First-principles data

At the DFT (PBEsol) level, P at the (21-31) twin boundary in hcp Ru (one solute atom per 0.93 nm²) (remark: the same calculation in r2SCAN missed its lab check) shows a minimum segregation energy over all sites, relative to a substitutional site in bulk Ru (negative if bound) of -2.02 eV.